Task: estimate the r2SCAN+rVV10 result for the reaction Zn(acnac)2* → Zn vacancy + Zn(acnac)2(g) (acnac = 4-iminopent-2-en-2-olate) at a top Zn atom (originally bonded to 4 F and 1 O) on fluorinated hexagonal wurtzite (P6_3mc) ZnO(10$\bar{1}$0) with 11.9 F/nm² (1.34 nm² cell) (remark: not checked against measurements; the surface is metastable, as it has a lower form).
Answer: desorption energy of the etching product 3.00 eV

Q: What does optB86b-vdW on r2SCAN geometries give for Ge on C's site in Ti2CN (I41/amd) (an ordered alloy) (remark: not checked against measurements)?
A: The solution energy of Ge relative to bulk Ge and diamond is 4.59 eV.

Q: What does r2SCAN molecular dynamics give for the recoil ejection of Hf from the surface of amorphous HfO$_{2}$ with 6.7 OH per nm² (kick along the outward normal to the Hf atom, which has 7 Hf-O bonds to the surface and lies 4.27 Å below the highest atom, 1.19 nm² cell at 0 K, one trajectory after a recoil of 27.55 eV, the departing fragment being the kicked atoms with any ligands that hung on them, less any that have broken away) (remark: a learned potential made the glass)?
A: The force opposing the fragment's departure at 10.3 fs is 5.65 eV/Å, the force opposing the fragment's departure at 19.3 fs is 5.15 eV/Å, the force opposing the fragment's departure at 29.8 fs is 4.73 eV/Å, the force opposing the fragment's departure at 40.3 fs is 4.85 eV/Å, the force opposing the fragment's departure at 52.3 fs is 4.51 eV/Å and the force opposing the fragment's departure at 65.8 fs is 5.85 eV/Å.

Q: What does r2SCAN give for hydrogen interstitial defect in amorphous In-Ga-Zn oxide of metal composition In:Ga:Zn = 2:1:2 (mean over sites) (remark: a learned potential made the glass; not checked against measurements; leaves out levels buried in the valence band, so may be too shallow; some of its traps are shallow in r2SCAN, and may ionise in a larger cell)?
A: The filled Kohn–Sham defect state relative to the conduction-band bottom, charge -1, hydroxyl neighbouring two trapped electrons is -0.19 eV.

Task: estimate the HSE06 result for La diffusing interstitially in bixbyite yttrium sesquioxide (path: the lowest for long-range travel, charge +3) (remark: not checked against measurements).
Answer: lowest principal value of the migration dipole tensor, P$_{saddle}$ − ⟨P$_{ground}$⟩ with the ground state averaged over its orientations (positive when it dilates the lattice) 0.1 eV, ΔP$_{2}$ (ΔP$_{1}$ ≤ ΔP$_{2}$ ≤ ΔP$_{3}$), principal values of the saddle-point elastic dipole minus the orientation-averaged ground-state dipole, positive = expansive 7.6 eV and largest principal value of the saddle-point elastic dipole tensor relative to the orientationally averaged ground-state dipole tensor (positive for lattice expansion) 12.0 eV

Q: What does r2SCAN give for La on Zr's site next to Si on Hf's site in HfZrO4 (Pc) (polar orthorhombic phase, Hf and Zr in alternate (001) planes, charge -1, C1 symmetry, local vibrational mode: the 2nd highest of 3) (remark: its lab check passed, but had no case like this; may lie within the host's longitudinal optical band)?
A: The ν$_{harm}$ is 829 cm-1, the wavenumber ν̃ in the harmonic approximation (Si-30 replacing Si-28 on the defect's Si site) is 822 cm-1 and the harmonic wavenumber after ¹⁶O → ¹⁸O isotopic substitution of one oxygen atom 1.68 Å from the defect's silicon is 820 cm-1.

Q: What does DD-PBE0 on HSE06 geometries give for Au on Al's site in wurtzite AlN (P63mc) (charge +1, spin 3/2, about C3v symmetry, nucleus: Au with 4 N at 2.11 to 2.12 Å, part of the defect and with the most spin)?
A: The spin-up minus spin-down electron count in the atom's Voronoi cell is 0.803 electrons.

Q: What does PBEsol on rescaled r2SCAN geometries give for oxygen trapped by the nitrogen vacancy in divanadium nitride (P$\bar{3}$1m) (the lowest of the inequivalent N sites, O next to 6 V, including the vacancy's formation, O taken from O2 gas, removed N referred to the pure element) (remark: not checked against measurements)?
A: The solution energy without ZPE correction is -0.66 eV and the ZPE-corrected solution energy (ZPE from r2SCAN) is -0.61 eV.

Task: estimate the optB88-vdW//rev-vdW-DF2 result for SiH$_{3}$CH$_{3}$* → SiH$_{2}$CH$_{3}$* + H* on the Si-terminated NiSi$_{2}$(111) surface with 5.2 CH$_{2}$CHCH$_{2}$/nm² preadsorbed (1.15 nm² cell) (remark: not checked against measurements; the surface itself rearranges; the layer has a lower arrangement that the search missed; the search may have missed a lower arrangement of the layer).
Answer: reaction energy for separately adsorbed reactants and products -0.30 eV

Q: What does ωB97X-D3(BJ) give for an intermediate species in the vapor-phase ligand exchange of RuCl₄ with AlI₃ producing RuCl₃I and AlClI₂ (on the singlet surface, new bonds made with the old ones still present) (remark: a ground state's spin is unsure; spin-contaminated)?
A: The entropy change from the isolated reactants at 298 K and 1 bar is -168.7 J/(mol K).

Task: estimate the r2SCAN result for a free-standing 0.46 nm diameter [0001] nanowire of Re (P63/mmc) (5 atoms per repeat) (remark: the relaxation wasn't fully converged; magnetic here, unlike the bulk, perhaps spuriously; a lower magnetic state may have been missed).
Answer: broadened density of states at the Fermi level (E$_{F}$ in the band gap) 0.220 states/(eV atom)

Task: estimate the CCSD(T)//ωB97X-D3(BJ) result for the gas-phase dissociative electron attachment e⁻ + AsMe2(SiMe3) → AsMe2 + SiMe3⁻ (remark: not checked against measurements).
Answer: 0 K thermochemical threshold energy 1.93 eV

Task: estimate the r2SCAN result for an isolated [0001] wire in vacuum, 0.82 nm in diameter, of vanadium disilicide (P6$_{2}$22) (27 atoms per repeat, as V9Si18, 300 K, current along the wire, by projection on atomic spheres) (remark: magnetic here, unlike the bulk, perhaps spuriously).
Answer: ballistic conductance fraction at undercoordinated sites 82.0 %

Q: What does RPBE//r2SCAN+rVV10 give for the reaction I(g) → I(surface) on 4H-SiC(11$\bar{2}$0) with 1.9 I per nm² adsorbed onto the initially bare surface (1.07 nm² cell) (remark: r2SCAN+rVV10 missed its lab check on metals)?
A: The average reaction energy from zero to this coverage is -1.97 eV.

Task: estimate the r2SCAN result for the point defect Fe$_\text{C}$ in hafnium(IV) carbide (Fm$\bar{3}$m) (rich limits set by the pure elements or spontaneous vacancies, ignoring other compounds) (remark: not checked against measurements).
Answer: solution energy of Fe under Hf-rich conditions, relative to bulk Fe 4.46 eV and solution energy of Fe under C-rich conditions, relative to bulk Fe 5.91 eV

Task: estimate the RPBE on r2SCAN geometries result for Mo on Os's site in OsAl (Pm-3m) (remark: not checked against measurements).
Answer: heat of solution of molybdenum (references: bulk Mo and bulk Os) 0.76 eV

Q: What does ωB97X-D3(BJ) give for gaseous Ge(Me-amd)2 (name: bis(N,N'-dimethylacetamidinato)germanium)?
A: The zero-point energy correction is 7.169 eV.

Task: estimate the r2SCAN+rVV10 result for the etch step (*As)2(*AsBr)GaBr → the surface without it + GaBr(g) (GaBr leaving; once the site has reacted with 1 Br2) on uncovered GaAs (110) crystal face (1.35 nm² cell) (remark: a structure isn't fully relaxed; it's only for a move to another site; the saddle may be that of another motion).
Answer: Ga-As distance at the transition state (a bond that the reaction breaks, shortest of 3) 3.00 Å and Ga-As distance at the transition state (a bond that the reaction breaks, longest of 3) 5.28 Å

Q: What does r2SCAN+rVV10 give for a surface Ta atom (bonded to 10 Ta, and to 2 C and Mo of the adsorbate; 0.1 Å above the adsorbate-free surface's top heavy atom) beside the adsorbed product of the step Mo(CO)6 → Mo(CO)5* + CO* on clean Ta(110) (coverage 0.81 per nm²) (remark: the product may have lower forms)?
A: The length of the shortest tantalum–tantalum bond is 2.83 angstrom, the maximum bond distance r$_{max}$(Ta–Ta) is 3.64 angstrom, the smallest r(Ta–C) to the adsorbed species is 2.09 angstrom, the longest Ta–C bond length to the adsorbate is 2.45 angstrom and the r(Ta_surf–Mo_ads) is 2.83 angstrom.

Task: estimate the rev-vdW-DF2 result for atomic P on the Ir(100) surface (1.7 P atoms/nm², most stable site) (remark: the real surface reconstructs, unlike this one; not fully relaxed).
Answer: greatest distance moved by a host atom 0.06 angstrom and deformation energy E$_{def}$ of the host lattice 0.09 eV

Q: What does ωB97M-V/SMD//B3LYP-D4 give for the aqueous cleavage of the Si-O bond of Si(CF3)(OH)2-OSiH3 (a cluster model of a low-k film or a silane's monolayer) by HF2⁻ (3 further explicit waters, etchant at 1 mol/L, associative path) (remark: this method missed its lab check)?
A: The gas-phase electronic term ΔE‡_gas of the Gibbs energy of activation at 25 °C is 37.2 kJ mol⁻¹, the continuum solvation correction ΔΔG_solv to the free-energy barrier at 25 °C is -2.5 kJ mol⁻¹, the contribution of the zero-point energy change to the free energy of activation at 25 °C is -1.3 kJ mol⁻¹, the thermal correction to ΔH‡ at 25 °C (ZPE not included) is -0.2 kJ mol⁻¹ and the −TΔ‡S (25 °C) is -1.1 kJ mol⁻¹.

Task: estimate the rev-vdW-DF2 result for the elementary step MoBr$_{4}$* → MoBr$_{3}$* + Br* on Si-terminated MoSi$_{2}$(112) (tetragonal phase) at an initial Br* coverage of 6.5 nm⁻² (1.24 nm² cell) (remark: this method missed its lab check on clean surfaces' barriers; the layer has a lower arrangement that the search missed; the saddle has no imaginary mode on a rigid slab; the surface itself rearranges; the layer rearranges into a higher form than its reference, and a lower one may exist; getting through the layer probably has a higher barrier).
Answer: apparent activation barrier, referenced to the gas-phase reactant 0.97 eV

Task: estimate the HSE06-D3(BJ) on r2SCAN+rVV10 geometries result for one H atom on free-standing graphene with a four-atom hole (one C and its three neighbours) (remark: barely checked against measurements).
Answer: energy released on binding the free atom at its most stable site 2.79 eV, ΔE relative to ½ H$_{2}$, deepest site -0.53 eV and energy of the deepest site relative to adsorption on the pristine sheet -2.01 eV

Task: estimate the r2SCAN result for an O atom (bonded to 2 In and 1 Zn; 3.49 Å from the defect) at interstitial H (charge -1; as H on metal; nearest metals Zn at 1.6 Å, Zn at 1.6 Å, In at 2.9 Å, In at 2.9 Å and In at 3.2 Å) in amorphous indium zinc oxide with an atomic In:Zn ratio of 1:1 (remark: such values missed their lab check; a learned potential made the glass; usually not the lowest form at this charge; includes a lasting rearrangement of the glass).
Answer: ¹⁷O quadrupole coupling constant (C_Q) 5.49 MHz and EFG asymmetry parameter η 0.40

Q: What does TASK on r2SCAN+rVV10 geometries give for an MFM capacitor at V = 0 (film: Pca21 ZrO$_{2}$ (111), both electrodes: Ru (0001)) (6 cation planes thick, hcp Ru strained to fit the film, abrupt single-domain model, polarization counted from cubic fluorite, with 1/2 N added for each outermost cation at its top interface, polarized away from the top interface) (remark: not checked against measurements)?
A: The out-of-plane electric field E$_{film}$ (negative if opposed to the polarization P) is -0.3 MV/cm.

Q: What does r2SCAN give for an ordered substitutional alloy with Cr occupying 1/8 of the Ti sites in titanium(III) nitride (Fm$\bar{3}$m) (neutral Ti7CrN8 cell of symmetry Fm-3m, in tension along [100], other stresses relaxed) (remark: the magnetic moment jumps along the path)?
A: The separation of the chromium–nitrogen neighbours most extended by the load at 0% applied tensile strain is 2.093 angstrom, the separation of the chromium–nitrogen neighbours most extended by the load at 1% applied tensile strain is 2.113 angstrom, the separation of the chromium–nitrogen neighbours most extended by the load at 2.5% applied tensile strain is 2.143 angstrom, the separation of the chromium–nitrogen neighbours most extended by the load at 5% applied tensile strain is 2.195 angstrom, the separation of the chromium–nitrogen neighbours most extended by the load at 6.2% applied tensile strain is 2.229 angstrom and the separation of the chromium–nitrogen neighbours most extended by the load at 7% applied tensile strain is 2.254 angstrom.

Task: estimate the B3LYP-D4/C-PCM result for the intermediate in the aqueous cleavage of the Ti-N bond of Ti(OH)3-NHTi(OH)3 (a cluster model of the oxidised surface of a nitride of Ti) by Cl⁻ (3 further explicit waters, etchant at 1 mol/L, a path on which the metal first binds the new group; at this point: with the bond whole and a new group other than water on the metal).
Answer: interatomic distance r(Ti-N) for the bond to the departing group 2.117 angstrom, length of the new Ti-Cl bond 2.444 angstrom and entering group–reaction centre–leaving group bond angle 142 deg

Q: What does HSE06-D3(BJ)//r2SCAN+rVV10 give for the etch step *NH + HF(g) → F (on 1 Ga) + *NH-H (HF splitting its H-F bond) on GaN(10$\bar{1}$0) surface with one OH on every surface Ga atom and one H on every surface N atom (0.99 nm² cell)?
A: The computed pre-reaction bandgap of the thin slab with surface states is 3.84 eV, the highest occupied orbital energy of the initial slab on the absolute vacuum scale is -7.14 eV, the E$_{LUMO}$ − E$_{vac}$ of the slab before reaction is -3.30 eV, the computed band gap of the thin slab at the transition state, including surface states is 3.85 eV and the computed HOMO–LUMO gap of the thin slab with the reaction products adsorbed, including surface states is 3.85 eV.

Task: estimate the TASK on r2SCAN geometries result for α-Ga$_{2}$O$_{3}$ (R-3c) with Ce at 6.25% of the Ga positions and a dopant density of 2.6 × 10²¹ /cm³ (periodic array of neutral dopants, at the undoped r2SCAN lattice, no spin-orbit coupling) (remark: not checked against measurements; dopant states pin the Fermi level, so the carrier count is an estimate; the valence band edge is ill-defined).
Answer: mean energy of the lowest majority-spin Ce f level in the conduction band (above the valence band edge) 5.03 eV, bottom of the lowest majority-spin Ce f level in the conduction band (above the valence band edge) 4.93 eV, top of the lowest majority-spin Ce f level in the conduction band (above the valence band edge) 5.03 eV, filling of the lowest majority-spin Ce f level in the conduction band 94 % and share on Ce of the lowest majority-spin Ce f level in the conduction band 97 %

Q: What does RPBE//r2SCAN+rVV10 give for the etch step (*N)2(*NH)SiF + H2O(g) → (*N)2SiF(OH)···*NH2 (H2O adding across the Si-N back bond (to *NH)) on amorphous Si3N4 with 4.3 NH2 and 4.3 NH per nm² (at the Si that starts bonded to F at 1.61, N at 1.70, N at 1.78 and N at 1.82 Å, 1.16 nm² cell) (remark: r2SCAN+rVV10 missed its lab check on barriers; its edge-sharing tetrahedra may be unusually reactive; one patch of a glass that a learned potential made; one site of one small amorphous model; the surface is metastable, as it has a lower form)?
A: The activation energy from the adsorbed state is 2.28 eV and the E$_{TS}$ (relative to separated reactants) is 2.06 eV.

Task: estimate the HSE06-D3(BJ)//r2SCAN+rVV10 result for the etch step *GaF2 + HCl(g) → *GaF2-Cl + H (on 1 O) (HCl splitting its H-Cl bond) on Ga$_{2}$O$_{3}$(010) (β phase) with a fluorinated surface of 2.9 terminal and 8.7 bridging F per square nanometre (at a site with one Ga that starts bonded to F at 1.75, F at 1.99, O at 1.87, O at 1.87 and O at 2.05 Å, 1.37 nm² cell) (remark: not checked against measurements; the surface is metastable, as it has a lower form).
Answer: reactant adsorption energy (negative if bound) -0.62 eV and E(product) − E(separated reactants) -0.64 eV

Q: What does HSE06 give for C on Al's site next to Ca on Al's site in alpha-Al2O3 (R-3c) (in its lowest form at each charge) (remark: the supercell may bias an open shell's anisotropy; not checked against measurements)?
A: The ε(0/-1) − E$_{VBM}$ at ΔV/V = -1.5% (hydrostatic) is 5.292 eV, the ε(0/-1) − E$_{VBM}$ at ΔV/V = +1.5% (hydrostatic) is 5.230 eV, the defect level E(0/-1) − E$_{v}$, (001) biaxial strain of +2% is 4.784 eV, the (0/-1) charge transition level above the VBM at -1% strain under uniaxial stress along [100], most favorable defect orientation is 5.301 eV and the (0/-1) charge transition level above the VBM at +1% strain under uniaxial stress along [100], most favorable defect orientation is 5.129 eV.